Crystal, Space group, System, Method, Result
SrPb2O2I2, C2/m, -, rVV10, wavenumber of the lowest-lying optical phonon at the Brillouin zone centre (negative if imaginary) 40.34 cm^-1
Ag2HfBr5Cl, Cm, -, r2SCAN+D3(BJ), cell volume per atom 28.4 A^3/atom
GaAl3P2Bi2, R3m, +0.75% (0001) biaxial strain, r²SCAN, ε_zz (z normal to the (0001) plane) -0.359 %
MoNi2Cu, P4/mmm, on the lattice of MoPt2Cu, MS-B86bl, electronic density of states near the Fermi level (within about 0.2 eV) 0.795 states/eV per atom